When the reaction cyclo[C(CH(CH3)2)CHCHC(CH3)(O)CHCH]* → cymene* + O* on Ru(10-11) (cymene: p-cymene) is calculated with RPBE//rev-vdW-DF2, the activation barrier from the adsorbed reactant is 0.43 eV.